DFT results

| formula | symmetry | functional | result | measured |
|---|---|---|---|---|
| AgMg3K2Sb3 | P-6 | r2SCAN meta-GGA | mass density 4.10 g/cm3; signed distance to the hull of all other phases (positive above) 31 meV/atom; atomization energy per atom 2.50 eV per atom | - |
| Ti2CTe2 | P-3m1 | r2SCAN+rVV10 | mass density 6.38 g/cm3; signed distance to the hull of all other phases (positive above) 133 meV/atom; atomization energy per atom 5.28 eV per atom; total density of states (TDOS) at E_F 0.84 per eV per atom | - |
| OsPS | P21/c | r2SCAN meta-GGA | mass density 9.12 g/cm3; signed distance to the hull of all other phases (positive above) -91 meV/atom; atomization energy per atom 5.46 eV per atom | density = 9.24 g/cm³ (arsenopyrite type, 298 K, X-ray density) |
| MgLi2Sb | F-43m | r2SCAN meta-GGA | mass density 3.23 g/cm3; signed distance to the hull of all other phases (positive above) 284 meV/atom; atomization energy per atom 2.20 eV per atom; total density of states (TDOS) at E_F 0.34 per eV per atom | - |
| Al2Mg3C2 | R-3m | r2SCAN meta-GGA | mass density 2.35 g/cm3; atomization energy per atom 3.98 eV per atom; total density of states (TDOS) at E_F 0.154 per eV per atom | - |
| NbRhO4 | I41md | r2SCAN+rVV10 | mass density 6.46 g/cm3; signed distance to the hull of all other phases (positive above) -9 meV/atom; atomization energy per atom 6.11 eV per atom | - |
| NiLi3H3 | P4/mmm | r2SCAN meta-GGA | mass density 2.35 g/cm3; signed distance to the hull of all other phases (positive above) 71 meV/atom; atomization energy per atom 2.67 eV per atom; total density of states (TDOS) at E_F 0.08 per eV per atom | - |
| YC | Pnma | r2SCAN meta-GGA | mass density 5.30 g/cm3; signed distance to the hull of all other phases (positive above) 147 meV/atom; atomization energy per atom 6.18 eV per atom; total density of states (TDOS) at E_F 0.42 per eV per atom | - |
| Cu2Y2I | P-6m2 | r2SCAN meta-GGA | mass density 5.88 g/cm3; signed distance to the hull of all other phases (positive above) 15 meV/atom; atomization energy per atom 4.07 eV per atom; total density of states (TDOS) at E_F 0.38 per eV per atom | - |
| CoTa3Hf3Te2 | P-62m | r2SCAN+rVV10 | mass density 13.64 g/cm3; signed distance to the hull of all other phases (positive above) 138 meV/atom; atomization energy per atom 6.44 eV per atom; total density of states (TDOS) at E_F 0.76 per eV per atom | - |
| LaSb2O4Cl | P4/mmm | r2SCAN meta-GGA | mass density 5.98 g/cm3; signed distance to the hull of all other phases (positive above) 96 meV/atom; atomization energy per atom 4.83 eV per atom | - |
| BaBiO2I | I4mm | r2SCAN+rVV10 | mass density 6.97 g/cm3; signed distance to the hull of all other phases (positive above) 99 meV/atom; atomization energy per atom 4.35 eV per atom | - |